{"formula": "formation of Si(CH3)2(OC(CH3)(CHC(CH3)(O)))* and CH3* from Si(CH3)3(OC(CH3)(CHC(CH3)(O)))* on the Cu(111) slab", "xc": "RPBE//rev-vdW-DF2", "transition-state energy relative to the gas-phase reactant [eV]": 2.84}
{"formula": "reaction CH3CH2OH* → CH3CHOH* + H* on Ru(0001) precovered with 1.3 hfac per nm²", "case": "1.59 nm² cell, hfac: hexafluoroacetylacetonate", "xc": "rev-vdW-DF2", "remark": "this method missed its lab check on clean surfaces' barriers; any barrier to entering the layer is left out", "transition-state energy relative to the gas-phase reactant [eV]": -0.49}
{"formula": "the reaction (CH3)2NNH2* → N(CH3)2* + NH2* on Ir(111) precovered with 2.5 Me-amd per nm²", "case": "1.61 nm² cell, Me-amd: N,N'-dimethylacetamidinate", "xc": "rev-vdW-DF2", "remark": "this method missed its lab check on clean surfaces' barriers; any barrier to entering the layer is left out", "transition-state energy relative to the gas-phase reactant [eV]": -0.82}
{"formula": "reaction Co(CO)3(NO)* → Co(CO)2(NO)* + CO* on Si-terminated CoSi2(111) precovered with 5.4 CH3 per nm²", "case": "in-plane cell area 1.12 nm²", "xc": "r2SCAN+rVV10//rev-vdW-DF2", "remark": "the same calculation in rev-vdW-DF2 missed its lab check on clean surfaces' barriers; the surface itself rearranges; any barrier to entering the layer is left out", "transition-state energy relative to the gas-phase reactant [eV]": -0.30}
{"formula": "RhCl3* → RhCl2* + Cl* on the Si-terminated MnP-type RhSi(011) surface (b < a < c setting) with 12.6 Si nm⁻² preadsorbed", "case": "in-plane cell area 1.58 nm²", "xc": "rev-vdW-DF2", "remark": "this method missed its lab check on clean surfaces' barriers; the surface itself rearranges; the layer rearranges into a higher form than its reference, and a lower one may exist; the search may have missed a lower arrangement of the layer; only an estimate, as no saddle converged", "transition-state energy relative to the gas-phase reactant [eV]": -5.66}
{"formula": "SiH2Cl2* → SiHCl2* + H*, Co/Si-terminated CoSi(100), 2.6 acac nm⁻² precoverage", "case": "1.56 nm² cell, acac: acetylacetonate", "xc": "rev-vdW-DF2", "remark": "this method missed its lab check on clean surfaces' barriers; any barrier to entering the layer is left out", "transition-state energy relative to the gas-phase reactant [eV]": -0.26}
{"formula": "H transfer from adsorbed SiH3N(CH3)2 to the surface, leaving adsorbed SiH2N(CH3)2, on Si-terminated C54-TiSi2(111) already bearing 8.8 CH3 per square nanometer", "case": "in-plane cell area 1.36 nm²", "xc": "optB88-vdW//rev-vdW-DF2", "remark": "the same calculation in rev-vdW-DF2 missed its lab check on clean surfaces' barriers; the barrier may be far too high, as the path may not begin at the reactant's lowest pose; the surface itself rearranges; the layer rearranges into a higher form than its reference, and a lower one may exist; may include a further rebuilding of the surface", "transition-state energy relative to the gas-phase reactant [eV]": 0.81}
{"formula": "reaction Rh(EtCp)(chd)* → Rh(cyclo[CH2CHCHCHCHCH])(EtCp)* + H* on Rh(211) precovered with 7.9 NH per nm²", "case": "1.78 nm² cell, chd: 1,3-cyclohexadiene", "xc": "RPBE//rev-vdW-DF2", "transition-state energy relative to the gas-phase reactant [eV]": 2.24}
{"formula": "the reaction (CH3)2NNH2* → CH3N(CH2)NH2* + H* on Mo(110) precovered with 10.7 F per nm²", "case": "1.12 nm² cell", "xc": "optB88-vdW//rev-vdW-DF2", "remark": "the same calculation in rev-vdW-DF2 missed its lab check on clean surfaces' barriers; the layer has a lower arrangement that the search missed; the barrier may be too high, as the path starts above the reactants' lowest state; the layer rearranges into a higher form than its reference, and a lower one may exist; any barrier to entering the layer is left out", "transition-state energy relative to the gas-phase reactant [eV]": -1.23}
{"formula": "the reaction Ru(acac)2(CO)2* → Ru(acac)(CO)2* + acac* on Al-terminated RuAl(100) precovered with 14.9 Al per nm²", "case": "1.61 nm² cell, acac: acetylacetonate", "xc": "RPBE//rev-vdW-DF2", "remark": "the layer is metastable; DFT didn't follow the whole path", "transition-state energy relative to the gas-phase reactant [eV]": 0.69}
{"formula": "the reaction Ti(CH3)Cl3* → Ti(CH3)Cl2* + Cl* on Al-terminated γ-TiAl(110) precovered with 8.8 Cl per nm²", "case": "1.37 nm² cell", "xc": "rev-vdW-DF2", "remark": "this method missed its lab check on clean surfaces' barriers; the surface itself rearranges; counts from the reactant's rearranged layer; the top may be too high, as its layer is in a higher form than the reactant's; the search may have missed a lower arrangement of the layer; may include a further rebuilding of the surface; the layer is metastable; only an estimate, as no saddle converged", "transition-state energy relative to the gas-phase reactant [eV]": 2.22}
{"formula": "the reaction SiHCl3* → SiCl3* + H* on Si-terminated tetragonal WSi2(112) precovered with 6.4 Br per nm²", "case": "1.24 nm² cell", "xc": "r2SCAN+rVV10//rev-vdW-DF2", "remark": "the same calculation in rev-vdW-DF2 missed its lab check on clean surfaces' barriers; the layer has a lower arrangement that the search missed; the barrier may be too high, as the path starts above the reactants' lowest state; the surface itself rearranges; the layer rearranges into a higher form than its reference, and a lower one may exist", "transition-state energy relative to the gas-phase reactant [eV]": 1.30, "coverage-induced shift of the transition-state energy from its clean-surface value, both relative to the gas phase [eV]": 1.19}